Calculated properties

With r2SCAN+U, we obtain for Fe1 Lu1 O6 Po1 in #163 a zz component of the Lu electric-field-gradient tensor in its principal axis system of -1.66 ×10²¹ V/m², a Lu-site field-gradient asymmetry parameter of 0.01, a Lu quadrupolar coupling magnitude of 140 MHz, a highest ν<sub>NQR</sub>(Lu) of 30.0 MHz, a zz component of the Fe electric-field-gradient tensor in its principal axis system of 1.92 ×10²¹ V/m² and a Fe-site field-gradient asymmetry parameter of 0.00.

Calculations on Ba2 Pt3 Zn1 in #25 with r²SCAN yield a zz component of the Zn electric-field-gradient tensor in its principal axis system of 10.3 ×10²¹ V/m², a Zn-site field-gradient asymmetry parameter of 0.00, a Zn quadrupolar coupling magnitude of 30.4 MHz and a highest ν<sub>NQR</sub>(Zn) of 9.12 MHz.

Calculations on O3 Ti1 V1 in #161 with r2SCAN+U yield a zz component of the Ti electric-field-gradient tensor in its principal axis system of 0.37 ×10²¹ V/m², a Ti-site field-gradient asymmetry parameter of 0.00, a Ti quadrupolar coupling magnitude of 2.22 MHz, a highest ν<sub>NQR</sub>(Ti) of 0.475 MHz, a zz component of the V electric-field-gradient tensor in its principal axis system of 1.28 ×10²¹ V/m² and a V-site field-gradient asymmetry parameter of 0.00.

With r2SCAN+U, we obtain for Zn2NpO2(PO4)2 in C2/m a zz component of the Zn electric-field-gradient tensor in its principal axis system of 8.06 ×10²¹ V/m², a Zn-site field-gradient asymmetry parameter of 0.17, a Zn quadrupolar coupling magnitude of 23.8 MHz, a highest ν<sub>NQR</sub>(Zn) of 7.09 MHz, a zz component of the P electric-field-gradient tensor in its principal axis system of 0.41 ×10²¹ V/m² and a P-site field-gradient asymmetry parameter of 0.04.

Calculations on sodalite-type Ca<sub>4</sub>Al<sub>6</sub>O<sub>12</sub>Te with r²SCAN yield a zz component of the Te electric-field-gradient tensor in its principal axis system of 0.00 ×10²¹ V/m².

With r²SCAN, we obtain for C2 Cu1 Sc4 in #63 a zz component of the Cu electric-field-gradient tensor in its principal axis system of 2.53 ×10²¹ V/m², a Cu-site field-gradient asymmetry parameter of 0.59, a Cu quadrupolar coupling magnitude of 13.5 MHz, a highest ν<sub>NQR</sub>(Cu) of 7.12 MHz, a zz component of the C electric-field-gradient tensor in its principal axis system of 0.58 ×10²¹ V/m² and a C-site field-gradient asymmetry parameter of 0.83.

Calculations on Ga4 Ir3 Pt1 Sr2 in #115 with r²SCAN yield a zz component of the Sr electric-field-gradient tensor in its principal axis system of -1.08 ×10²¹ V/m², a Sr-site field-gradient asymmetry parameter of 0.97, a Sr quadrupolar coupling magnitude of 7.99 MHz and a highest ν<sub>NQR</sub>(Sr) of 1.22 MHz.

Calculations on Hf2TiRh3 in Immm with r²SCAN yield a zz component of the Hf electric-field-gradient tensor in its principal axis system of 7.79 ×10²¹ V/m², a Hf-site field-gradient asymmetry parameter of 0.64, a Hf quadrupolar coupling magnitude of 635 MHz, a highest ν<sub>NQR</sub>(Hf) of 130 MHz, a zz component of the Ti electric-field-gradient tensor in its principal axis system of -1.84 ×10²¹ V/m² and a Ti-site field-gradient asymmetry parameter of 0.87.

Calculations on Mg3AuIn in C2/m with r²SCAN yield a zz component of the In electric-field-gradient tensor in its principal axis system of 4.11 ×10²¹ V/m², an In-site field-gradient asymmetry parameter of 0.64, an In quadrupolar coupling magnitude of 76.8 MHz and a highest ν<sub>NQR</sub>(In) of 12.4 MHz.

Calculations on C<sub>5</sub>H<sub>6</sub>NO<sub>7</sub>V<sub>3</sub> in #4 with r2SCAN+rVV10 yield a zz component of the N electric-field-gradient tensor in its principal axis system of 1.92 ×10²¹ V/m², a N-site field-gradient asymmetry parameter of 0.32, a N quadrupolar coupling magnitude of 0.948 MHz and a highest ν<sub>NQR</sub>(N) of 0.786 MHz.

Calculations on CdCl<sub>2</sub>·H<sub>2</sub>O in #63 with r2SCAN+rVV10 yield a zz component of the Cd electric-field-gradient tensor in its principal axis system of 9.28 ×10²¹ V/m², a Cd-site field-gradient asymmetry parameter of 0.47, a zz component of the O electric-field-gradient tensor in its principal axis system of -12.9 ×10²¹ V/m², an O-site field-gradient asymmetry parameter of 0.78, an O quadrupolar coupling magnitude of 7.98 MHz and a highest ν<sub>NQR</sub>(O) of 2.19 MHz.

With r²SCAN, we obtain for Sr2Pd2Zn in Immm a zz component of the Sr electric-field-gradient tensor in its principal axis system of 4.88 ×10²¹ V/m², a Sr-site field-gradient asymmetry parameter of 0.90, a Sr quadrupolar coupling magnitude of 36.0 MHz, a highest ν<sub>NQR</sub>(Sr) of 5.58 MHz, a zz component of the Pd electric-field-gradient tensor in its principal axis system of -10.8 ×10²¹ V/m² and a Pd-site field-gradient asymmetry parameter of 0.91.